crystal  symmetry  system  theory  remark  result
InSnAsSe  R3m  temperature: 300, bands: hse06, carriers: electrons, doping: 19  AMSET without the carriers' screening of phonons (r2SCAN's bands fitted to HSE06's, with spin-orbit coupling)  -  Seebeck coefficient with 10¹⁹ electrons per cm³ at 300 K by AMSET -274 μV/K; peak power factor with electrons at 300 K by AMSET 27.1 μW/(cm K²); peak power factor with electrons at 300 K by AMSET along the best axis 32.4 μW/(cm K²); ratio of the best axis's peak power factor with electrons at 300 K by AMSET to the worst axis's at that doping 1.3; peak figure of merit with electrons at 300 K for an assumed lattice 0.54
Hf2CoCuSn2  No. 31  -  DFT (r2SCAN)  -  largest atomic moment 1.00 μB; magnetisation 0.00 T; size of the spin polarisation at Fermi level 0.00 %; lead of parallel spins over the best other order -18 meV per magnetic atom
LaDyTi2O5S2  Cmmm  -  hybrid DFT (HSE06)  4f levels left out  theoretical band gap 1.9 eV
Ag9MgAl7Se16  P-43n  -  r2SCAN+rVV10  -  bulk modulus 63 GPa
BeB2O4  No. 7  -  DFT (r2SCAN)  -  electronic permittivity by r2SCAN 2.94
Cs3Bi  No. 225  temperature: 300, bands: hse06, carriers: electrons, doping: 19  AMSET without the carriers' screening of phonons (r2SCAN's bands fitted to HSE06's, with spin-orbit coupling)  -  mobility of electrons at 300 K by AMSET 107 cm²/(V s); mobility of electrons at 300 K by AMSET along the second-best axis 107 cm²/(V s); share of polar phonons in the pure crystal's scattering of electrons at 300 K 99 %; rate at which polar phonons scatter electrons in the pure crystal at 300 K 112.0 per ps; mobility with 10¹⁹ electrons per cm³ at 300 K by AMSET 89 cm²/(V s); conductivity with 10¹⁹ electrons per cm³ at 300 K by AMSET 143 S/cm
LuInS2  No. 166  -  r2SCAN+rVV10  -  density 6.09 g/cm³; energy above competing phases 51 meV/atom; cohesive energy 4.93 eV/atom
Nd2SmGa5O12  No. 142  -  DFT (r2SCAN)  -  change of the mean refractive index with pressure -0.84 10⁻³ per GPa; largest stress-optic coefficient 3.15 per TPa; largest acousto-optic figure of merit for longitudinal sound 0.39 10⁻¹⁵ s³/kg; largest Brillouin figure n⁷p²/ρv 1.8 10⁻⁹ m² s/kg